Crystal & Space group & System & Method & Remark & Net spin moment of the cell [μB] & Largest spin moment on one atom [μB] \\
\hline
K$_{2}$BaThS$_{4}$ & P2/m, monoclinic & neutral Ba self-interstitial, supercell size: 32 atoms & r2SCAN+rVV10 & doubtful: the moment doesn't fit the electron count, so bands are partly filled on this k-mesh & 1.203 & 0.185 \\
reidite (zirconium(IV) silicate) & - & Co incorporated on the Si sublattice, 1 out of 4 & MS-PBEl & - & 3 & 2.185 \\
Sr$_{2}$CuP$_{2}$O$_{8}$ & C2/m, monoclinic & neutral O self-interstitial, supercell size: 26 atoms & r²SCAN & not the ground state & 2 & 0.708 \\
PtNiC$_{6}$N$_{6}$ & Fm$\bar{3}$m, cubic & neutral N vacancy defect, supercell size: 28 atoms & GGA-PBEsol & - & 5 & 1.551 \\
Cs3CdCl5 & I4/mcm & neutral Cs interstitial, 36-atom cell & MS0 & - & 1.002 & 0.279 \\
LiCa$_{3}$SbO$_{6}$ & R$\bar{3}$c, rhombohedral & Ge incorporated on the Sb sublattice, 1 out of 4 & TPSS & - & 1 & 0.096 \\
SrAl$_{2}$P$_{2}$ & P6$_{3}$/mmc, hexagonal & neutral P vacancy defect, supercell size: 40 atoms & r²SCAN & doubtful: the moment doesn't fit the electron count, so bands are partly filled on this k-mesh & 0.779 & 0.034 \\
Sc$_{2}$O$_{2}$ClBr & - & Se incorporated on the Br sublattice in a sheet, 1 out of 4 & GGA-PBEsol & - & 1 & 0.610 \\